Computed values

Within r2SCAN, a scandium atom occupying a strontium lattice site in O6 Sr2 Ta1 Ti1 (Fm-3m) (1 out of 8) (remark: doubtful: the cell's symmetry or starting geometry may have kept it from a lower structure) is found to have a density of states within about 0.4 eV of the Fermi level of 0.379 states/eV per atom.